{"formula": "fluorinated monoclinic HfO2(-111), with 18.3 F per nm²", "case": "S atom (in F3S, which has no bond to the surface; bonded to 3 F) of reacted SF4 (split into F3S (with no bond to the surface) and F (on Hf)), coverage 0.76 per nm²", "xc": "r²SCAN ΔSCF on r²SCAN+rVV10 geometries", "remark": "its lab check passed, but had no case like this; the surface is metastable, as it has a lower form; other products may be lower; less sure, as electrons probably drifted into a level that the hole pulls down; functionals disagree widely", "S 2p3/2 BE (vs. E_vac of the adsorbate-free surface, one-point calibration to experiment) [eV]": 178.08}
{"formula": "gas-phase ion-pair formation e⁻ + Ta(NEt)F3 → TaF3⁻ + NEt⁺ (rearranged) + e⁻", "xc": "CCSD(T)//ωB97X-D3(BJ)", "remark": "not checked against measurements", "thermodynamic threshold energy at 0 K [eV]": 12.04}
{"formula": "polar o-phase (Pca21) HfO2 (010) film with 6 layers of metal ions and vacuum on both sides", "case": "polar axis c, 2×1 cell, bare, doped with 1 Al for Hf and 1 interstitial H per 53 Å² cell, dopants in the middle layers", "xc": "one-shot HSE06 on r²SCAN+rVV10 orbitals and geometries", "remark": "not checked against measurements; the k-mesh can miss a band edge", "E_vac − E_VBM at the face with the higher vacuum level before doping [eV]": 8.42, "ionisation energy at the face with the lower vacuum level before doping [eV]": 8.94, "electron affinity at the face with the higher pre-doping vacuum level [eV]": 3.52, "electron affinity at the face with the lower vacuum level before doping [eV]": 4.04, "computed band gap E_g (counting any surface states) [eV]": 4.90}
{"formula": "baddeleyite (ZrO2)", "case": "complex of silicon incorporated on the zirconium sublattice and silicon incorporated on the zirconium sublattice, charge -1, spin 1/2, about C1 symmetry, nucleus: Zr with 7 O at 2.08 to 2.46 Å, with the most spin", "xc": "HSE06", "remark": "not checked against measurements; this charge is never the stable one", "⁹¹Zr quadrupole coupling constant C_Q [MHz]": -32.1, "quadrupolar asymmetry parameter η_Q": 0.53}
{"formula": "amorphous oxide with a metal composition of In:Ga:Zn = 1:1:4", "case": "Zn atom (bonded to 4 O; 3.93 Å from the defect) at an O vacancy with one H 4.2 Å away (charge -1; as H on metal; the missing O was bonded to 4 Zn; the metals nearest to the vacant site are Zn at 1.5 Å, Zn at 1.7 Å, In at 2.1 Å, Zn at 2.7 Å and Zn at 3.3 Å)", "xc": "LAK on r²SCAN geometries", "remark": "such values missed their lab check; a learned potential made the glass; it may ionize in a larger cell; metals trap two of the electrons, and in HSE06 such forms are almost never as stable as charge +1", "⁶⁷Zn NQCC (C_Q) [MHz]": 17.1}
{"formula": "beta-Ga2O3", "sg": "C2/m", "case": "Be on Ga's site next to C on O's site, charge 0, spin 1/2, on the Ga site with 4 O at a mean 1.84 Å and the O site with 3 Ga at a mean 1.87 Å, about C1 symmetry, nucleus: Ga with 4 O at 1.83 to 1.87 Å, 4.75 Å from the atom with the most spin", "xc": "r²SCAN on HSE06 geometries", "remark": "this charge is never the stable one; the isotropic part lacks core polarization; in a test radical the isotropic part was over 25% off the all-electron value", "isotropic hf interaction constant a of ⁶⁹Ga [MHz]": 26.1, "⁶⁹Ga anisotropic hyperfine parameter b (A∥ = a + 2b) [MHz]": 1.46}
{"formula": "amorphous ternary oxide containing indium and zinc in a mole ratio of 1 to 5", "case": "O atom (bonded to 1 In and 2 Zn; 3.22 Å from the defect) at an O vacancy (charge 0; the missing O was bonded to 1 In and 3 Zn; nearest metals Zn at 1.3 Å, Zn at 1.5 Å, Zn at 2.1 Å, In at 2.6 Å and In at 3.4 Å)", "xc": "r2SCAN", "remark": "not checked against measurements; a learned potential made the glass; includes a lasting rearrangement of the glass; with the core hole its sign may differ", "initial-state contribution to the O 1s binding energy shift from the average over O atoms in the defect-free film [eV]": -0.18, "change in the atom's initial-state O 1s binding energy on introducing the defect [eV]": -0.19}
{"formula": "wurtzite ZnO", "sg": "P63mc", "case": "Re on Zn's site, charge +3, spin 1, about C3v symmetry, nucleus: O with 3 Zn at 1.98 to 1.99 Å and 1 Re at 2.10 Å, 2.1 Å from the atom with the most spin", "xc": "DD-PBE0 on HSE06 geometries", "isotropic hyperfine interaction with the oxygen-17 nucleus [MHz]": 2.22, "A_dip(¹⁷O) (A∥ = A_iso + 2A_dip) [MHz]": 1.76, "electric quadrupole interaction constant eQV_zz/h of O-17 [MHz]": -1.22, "spin density integrated over the atom's Voronoi cell [electrons]": 0.038}
{"formula": "AlH3Cl(ads) → AlH3(ads) + Cl(ads) on RuAl(110) with mixed Al/Ru termination", "xc": "harmonic transition-state theory on RPBE//rev-vdW-DF2", "remark": "the saddle is mainly another motion than the bond's breaking", "log10 k_fwd (s⁻¹) at 200 °C": 10.8, "log10 k_fwd (s⁻¹) at 300 °C": 11.1, "log10 k_fwd (s⁻¹) at 400 °C": 11.4, "log10(k_rev/s⁻¹) at 300 °C, per site at unit coverages": 10.2}
{"formula": "hydroxylated hexagonal La2O3(0001) (10.0 OH/nm²)", "case": "surface O atom (bonded to H and 2 La, and to Ta of the adsorbate; donating an H bond to O; 0.1 Å below the adsorbate-free surface's top heavy atom) beside the adsorbed product of the step O-H* + O-Ta(NMe2)4* → (O)2Ta(NMe2)3* + HNMe2 (earlier: Ta(NMe2)5 binds at O-H and loses NMe2 as HNMe2), adsorbate coverage of 0.83 per nm²", "xc": "r²SCAN on r²SCAN+rVV10 geometries", "remark": "one of several forms of this termination; the surface is metastable, as it has a lower form; the product may have lower forms; a little less sure, as it converged slowly", "final-state Bader charge of O, including the core-hole charge [e]": -0.84}
{"formula": "InAl3As4", "sg": "#215", "case": "vanadium incorporated on the indium sublattice, alloy with ordered site occupancies", "xc": "HSE06", "remark": "this method missed its lab check", "highest thermodynamically stable charge state [e]": 0.00, "lowest stable defect charge state [e]": -1}
{"formula": "cubic Sc2O3", "sg": "#206", "case": "cobalt interstitial", "xc": "r²SCAN with HSE06 band edges", "remark": "a lower state may be missing", "no-phonon line energy for electron trapping by the defect in charge state +2 [eV]": 3.31, "Franck-Condon shift d_FC for capture of an electron by a center of charge +2 [eV]": 0.84, "⟨ħω⟩ (e⁻ capture, initial q = +2) [meV]": 68, "Huang–Rhys factor S (lower bound, electron capture, q = +2)": 12.3, "configuration-coordinate crossing-point barrier for electron capture by the +2 charge state [eV]": 1.83, "PL band width W(300 K) for electron capture by the +2 state [eV]": 0.60}
{"formula": "NaCl-type GaN with 25% Ca and 25% Sn substitution on the cation sublattice", "case": "fully relaxed, single Ga24Ca12Sn12N48 SQS", "xc": "r²SCAN+rVV10", "average AIM (Bader) charge of Ga [e]": 1.62, "average AIM (Bader) charge of Sn [e]": 2.10, "average AIM (Bader) charge of Ca [e]": 1.46, "average AIM (Bader) charge of N [e]": -1.70}
{"formula": "diamond-cubic Ge", "sg": "Fd-3m", "case": "Al on Ge's site next to S on Ge's site, at the measured lattice, charge 0, spin 1/2, about C3v symmetry, nucleus: Ge with 4 Ge at 2.45 Å, 7.92 Å from the atom with the most spin, mean of 6 alike", "xc": "r²SCAN on HSE06 geometries", "remark": "the cell is far too small for this state; sensitive to the k-mesh", "spin density integrated over the atom's Voronoi cell [electrons]": 0.009}
{"formula": "alpha-quartz SiO2", "sg": "#154", "case": "complex of sulfur incorporated on the oxygen sublattice and the oxygen self-interstitial, most stable configuration of each charge state", "xc": "r2SCAN", "remark": "not checked against measurements", "relaxation volume of the defect with charge +1, electron chemical potential at the VBM [Å^3]": 33.6, "defect relaxation volume in charge state +1 at E_F = E_CBM [Å^3]": 48.5}
{"formula": "the gas-phase protolysis WF3I3 + HI → WF2I4 + HF", "xc": "CCSD(T)//ωB97X-D3(BJ)", "remark": "the same calculation in ωB97M-V missed its lab check on activation energies; its basis overbinds saddles with such heavy atoms, so the barrier is probably too low", "ΔH‡(298 K) relative to separated reactants on the singlet surface [kJ/mol]": 72.2}
{"formula": "O vacancy near the interface of SiO2 on Si0.25Ge0.75(001) at its own lattice constant", "case": "in a-SiO2, 3.1 Å from interface 1, site bonded to 2 Si, E_F at the Si0.25Ge0.75 VBM, referenced to molecular O2", "xc": "r2SCAN", "remark": "one site in one model; not converged with the cell's size; not checked against measurements", "formation energy, charge state +2 [eV]": 9.55, "formation energy, charge state +1 [eV]": 8.56}
{"formula": "polar Pca2_1 Hf0.5Zr0.5O2(001) slab between the Ta faces of two TaN(111) electrodes shorted together", "case": "8 cation planes thick, ordered alloy, rock-salt TaN strained to fit the film, abrupt single-domain model, polarization counted from cubic fluorite, with 1/2 O removed and 1/2 N added for each outermost cation at its top interface, polarized toward the top interface", "xc": "r²SCAN+rVV10", "remark": "not checked against measurements; an electrode reconstructed; a band edge is near the Fermi level in r2SCAN+rVV10, so carriers may spill into the film; electrons in the film probably pin an interface's barrier; an electrode reconstructed in the reference capacitor", "shift in the top-electrode electron injection barrier, referenced to the stoichiometric interface [eV]": -1.68}
{"formula": "O vacancy near the amorphous SiO2/β-Ga2O3(-201) interface", "case": "0.9 Å from interface 2 on the β-Ga2O3 side, 3-fold Ga-coordinated site", "xc": "HISS", "remark": "one site in one model; not converged with the cell's size; the same calculation in HSE06 missed its lab check", "(+2/0) charge transition level above the VBM of β-Ga2O3 [eV]": 3.12}
{"formula": "t-Hf0.5Zr0.5O2 (space group P42/nmc) with 3.12% Mg on cation sites, 1.56% compensating V_O and 1.56% uncompensated V_O, each per O site", "case": "fully relaxed, single Zr16Hf15MgO62 SQS", "xc": "r²SCAN+rVV10", "effective number of nearest neighbors of O": 3.3, "mean interatomic distance from O to its bonded neighbors [Å]": 2.141}
{"formula": "Rh(PF3)* decomposition to Rh* + PF3* on Rh(111) in the presence of 6.0 preadsorbed P per nm²", "case": "surface cell area 1.01 nm²", "xc": "rev-vdW-DF2", "remark": "this method missed its lab check on clean surfaces' barriers; the barrier may be too high, as the path starts above the reactants' lowest state", "reaction barrier measured from the adsorbed reactant [eV]": 0.84}
{"formula": "gaseous In(iPr-fmd)2", "case": "name: bis(N,N'-diisopropylformamidinato)indium", "xc": "binary-encounter-Bethe (BEB) theory on G0W0 levels//ωB97X-D3(BJ)", "remark": "not checked against measurements", "electron energy at which the ionization cross section peaks [eV]": 73}
{"formula": "H-terminated Si(110) (one H per surface Si atom)", "case": "ordered monolayer of the alkene C6H12 (Si-H* + R-CH=CH2 → Si-CH2CH2R*, R = butyl), 3.19 molecules/nm², 2 per cell", "xc": "rev-vdW-DF2", "count of tail torsion angles in the gauche state [per cell]": 0, "mean number of adsorbate–substrate bonds [per molecule]": 1, "average C(molecule)–Si(surface) bond distance [Å]": 1.92}
{"formula": "SiMe3Cl adsorbed on GaN(10-10), with one F on each top Ga and one H on each top N", "case": "coverage 1.01 × 10¹⁴ cm⁻², molecular state", "xc": "r²SCAN+rVV10", "remark": "at best metastable, as a reacted form is lower in r2SCAN+rVV10", "deformation energy of the surface [eV]": 0.04, "adsorbate deformation energy [eV]": 0.02, "interaction term of the adsorption energy, with adsorbate and surface in their deformed geometries [eV]": -0.75, "adsorption energy contribution from nonlocal vdW correlation [eV]": -0.36}
{"formula": "tetragonal (P42/nmc) HfO2 with Y on 6.25% of the cation sites and compensating vacancies on 1.56% of the O sites", "case": "clamped to the polar phase's (111) plane at +2% biaxial strain, in its own lowest orientation, one quasi-random Hf30Y2O63 cell", "xc": "r2SCAN", "remark": "the same calculation in r2SCAN+rVV10 missed its lab check; the tetragonal cell is distorted, and is tetragonal only on average", "energy difference from the polar Pca2_1 film, E − E_film(Pca2_1) [meV per formula unit]": 13.2}
{"formula": "orthorhombic Sb2Se3", "sg": "#62", "case": "sodium interstitial", "xc": "r²SCAN+rVV10", "remark": "this charge state isn't settled", "r_min(Na–Se), charge state q = -1 [Å]": 2.72}
{"formula": "amorphous In2O3", "case": "In atom (with a share of the trapped electrons; neighbours O at 2.06, 2.13, 2.19 and 2.29 Å; nearest metal In at 2.93 Å; 2.93 Å from the defect) at interstitial H (charge -1; as a hydroxyl; nearest metals In at 2.4 Å, In at 2.6 Å, In at 2.6 Å, In at 2.9 Å and In at 2.9 Å)", "xc": "r2SCAN", "remark": "such values missed their lab check, which had only other elements; a learned potential made the glass; it may ionize in a larger cell; metals trap two of the electrons, and in HSE06 such forms are almost never as stable as charge +1; includes a lasting rearrangement of the glass", "C_Q(¹¹⁵In) [MHz]": 359, "η_Q": 0.65}
{"formula": "aluminum vacancy near the Al2O3/Al0.25Ga0.75N(0001) interface", "case": "interface 2: N-polar Al0.25Ga0.75N(000-1) against Al2O3, site 4.1 Å into Al0.25Ga0.75N with 4 N neighbours", "xc": "TASK", "remark": "one site in one model; a metastable level in HSE06; the defect moves or rebonds away from this site; a broken-symmetry spin state; the same calculation in HSE06 missed its lab check", "ε(+2/+1) − E_VBM, Al0.25Ga0.75N [eV]": 0.03}
{"formula": "initially bare CoSi2(111), ending in a Si-Co-Si trilayer, after adsorbing 24.6 O per nm²", "case": "removal of one surface atom as SiO(g), 1.10 nm² cell", "xc": "r²SCAN+rVV10", "remark": "not checked against measurements; a rebuilt layer, which a real surface needn't reach; an upper bound; the slab may be too thin", "ΔE_rem (minimum over sites found, any ligands supplied by the surface) [eV]": 6.28}
{"formula": "amorphous oxide with a metal composition of In:Ga:Zn = 1:3:2", "case": "O atom (neighbours Ga at 1.83 Å (which has 4 O), Ga at 1.89 Å (4 O), Zn at 2.18 Å (5 O), In at 2.50 Å (6 O); 3.86 Å from the defect) at an O vacancy (charge +2; the missing O was bonded to 3 Ga; nearest metals Ga at 1.9 Å, Ga at 2.1 Å, Ga at 2.4 Å, Ga at 3.3 Å and Ga at 3.3 Å), broadening = 1 eV, energy calibrated to expt. ZnO peak", "xc": "LAK with a full core hole on r²SCAN geometries", "remark": "such values missed their lab check; a learned potential made the glass; includes a lasting rearrangement of the glass", "onset energy of the oxygen K-edge NEXAFS spectrum at the 0.25 Mb level [eV]": 532.44, "normalized first moment of the O K-edge XAS spectrum over 528–548 eV [eV]": 538.32, "location of the 1st of 3 maxima in the O K-edge absorption cross-section [eV]": 534.4, "hν at the 2nd of 3 O K-edge absorption maxima [eV]": 537.1, "position of the 3rd of 3 oxygen K-edge X-ray absorption peaks [eV]": 540.6}
{"formula": "2H-WSe2", "case": "complex of phosphorus incorporated on the selenium sublattice and a selenium vacancy defect, 2H polytype, at the measured lattice, charge -1, C1 symmetry, atom: the defect's P, with 3 W as neighbours", "xc": "r2SCAN", "ω_E (stiffest axis, all other atoms clamped) [cm⁻¹]": 360, "Einstein-oscillator wavenumber ν̃_E for one atom vibrating along its second-stiffest axis in an otherwise rigid lattice [cm⁻¹]": 337, "lowest principal Einstein frequency of the atom with the rest of the lattice held fixed [cm⁻¹]": 302}
{"formula": "Cl-for-O substitution in amorphous In-Zn oxide with 2 In to every 1 Zn", "xc": "r2SCAN", "remark": "a learned potential made the glass; not checked against measurements", "RMS deviation of the O vacancy filling reaction energy from its site average (source ½Cl2, q = +2 unfilled and +1 filled, electron chemical potential at the CBM) [eV]": 1.11}